{"compound": "tungsten (110) (clean starting surface, added chlorine coverage 1.2 nm⁻²)", "system": "recoil ejection of WCl from the surface, single trajectory, E_recoil = 11.95 eV, whole-group kick of WCl (shared ligands counted) outward along the surface normal, 10 W-W + 2 Cl-W anchoring bonds, W depth 1.91 Å below the highest atom, 0.85 nm² cell at 0 K", "method": "r2SCAN molecular dynamics", "WCl restoring force (t = 16.49 fs) [eV/Å]": 3.84, "WCl restoring force (t = 34.4 fs) [eV/Å]": 3.45, "WCl restoring force (t = 53.82 fs) [eV/Å]": 4.22, "WCl restoring force (t = 74.73 fs) [eV/Å]": 3.36, "WCl restoring force (t = 100.56 fs) [eV/Å]": 3.13, "WCl restoring force (t = 135.76 fs) [eV/Å]": 2.44}